{"formula": "clean Mo(110)", "case": "reaction MoO2Br2 → MoO2Br2* (between the inhibitors) at a full inhibitor layer of bis(dimethylamino)dimethylsilane (bound by SiMe2(NMe2)2 → SiC6H17N2* + ½ H2; 2.0 per nm²), 1.54 nm² cell", "xc": "rev-vdW-DF2//r2SCAN+rVV10", "remark": "not checked against measurements; the inhibitors move aside, over an unknown barrier", "reaction energy to the adsorbed products, relative to the separated reactants [eV]": -4.00}
{"formula": "elementary step BBB* + * → B2* + B* on Ru(10-15)", "xc": "optB88-vdW//rev-vdW-DF2", "remark": "not checked against measurements", "ΔE_rxn (species adsorbed separately) [eV]": 0.17}